We ran HSE06 on C22H24N6O12Zn2 in No. 2 and found that its calculated E_gap is 4.96 eV.

We ran r2SCAN on Pt4La3P2 in No. 12 and found that its calculated E_gap is 0.00 eV.

When Ga12Zn6Mg in No. 148 is calculated with r2SCAN, the calculated E_gap is 0.00 eV.

When In2PbK2O6 in No. 12 is calculated with r2SCAN, the calculated E_gap is 2.20 eV.